Computed values

crystal & space group & system & functional & remark & result \\
\hline
Ag$_{2}$IBr & I$\bar{4}$2d & - & DD-r2SCANH with spin-orbit coupling & - & energy by which the lowest direct gap exceeds the band gap with the DD-r2SCANH functional 0.00 eV \\
ScTi$_{3}$C$_{4}$ & Cmmm & - & r²SCAN & - & ρ 4.59 g/cm³; E$_{coh}$ 6.87 eV per atom; total density of states (TDOS) at E$_{F}$ 0.265 per eV per atom \\
YNi$_{2}$CuZn$_{2}$ & Cmmm & - & r²SCAN & - & electrical resistivity of a square nanowire 8 nm wide at 300 K (r2SCAN) 13.2 μΩ·cm \\
TiWN2 & P4/mmm & - & r²SCAN & - & ρ 10.96 g/cm³; E$_{compound}$ − E$_{competing}$ phases 321 meV/atom; total density of states (TDOS) at E$_{F}$ 0.50 per eV per atom \\
KNbS2 & P63/mmc & (0001) surface & r²SCAN & may be polar & γ$_{surf}$ 1.19 J m⁻² \\
Si$_{16}$BC$_{14}$N & P1 & - & r²SCAN & - & ρ 3.20 g/cm³; E$_{compound}$ − E$_{competing}$ phases 50 meV/atom; E$_{coh}$ 6.31 eV per atom \\
CuGaO$_{2}$ & I$\bar{4}$m2 & - & r2SCAN+U & with a line 82% as strong at 681 cm⁻¹ & frequency ω of the phonon with the highest infrared intensity 631 cm⁻¹ \\
CuBeAlO$_{3}$ & P3m1 & - & r²SCAN & - & enthalpy of formation -2.51 eV per atom \\
AuAlGeSe$_{4}$ & I$\bar{4}$ & - & r²SCAN & - & volume 25.0 Å³ per atom \\
BaIr$_{2}$As$_{2}$ & I4/mmm & - & r²SCAN & - & ρ 10.37 g/cm³; E$_{compound}$ − E$_{competing}$ phases -33 meV/atom; E$_{coh}$ 5.16 eV per atom; total density of states (TDOS) at E$_{F}$ 0.54 per eV per atom \\
AlTa$_{7}$N$_{8}$(100) surface & Fm$\bar{3}$m & - & r²SCAN & - & γ$_{surf}$ 1.22 J m⁻² \\
CrTiNbO6 & P312 & - & r²SCAN & - & ρ 5.13 g/cm³; E$_{compound}$ − E$_{competing}$ phases 37 meV/atom; E$_{coh}$ 6.40 eV per atom \\
Y$_{3}$Au$_{3}$Sb$_{4}$ & I$\bar{4}$3d & - & HSE & - & calculated bandgap energy 0.97 eV \\
CdGa$_{4}$ON$_{4}$ & P3m1 & no spin & r²SCAN & - & ρ 6.44 g/cm³; E$_{coh}$ 4.17 eV per atom \\
LaSiO & R-3m & - & Meep, on r2SCAN with the gap of HSE06 & - & image contrast of the mask's dense lines 98.0 %; mask ΔBF between two pitches 5.8 nm \\
NbNF & P4/mmm & - & r²SCAN & - & E$_{compound}$ − E$_{competing}$ phases 32 meV/atom \\